SrVNO2 [P4mm] | GGA-PBEsol (remark: doubtful) | harmonic mean of the directional hole effective masses: 1.515 m₀
Cd3PbTe4 [Pmm2] | GGA-PBEsol | harmonic mean of the directional hole effective masses: 0.723 m₀
Cs2Pb2STe2 [C2/m] | r²SCAN | harmonic mean of the directional hole effective masses: 1.210 m₀
Sn2GeSiO8 [C2/m] | GGA-PBEsol | harmonic mean of the directional hole effective masses: 1.360 m₀ | VRH shear modulus G: 116.3 GPa | polycrystalline Young's modulus (Hill): 297.6 GPa | Poisson's ratio νH in the Hill approximation: 0.279 | polycrystalline longitudinal sound velocity: 7.811 km/s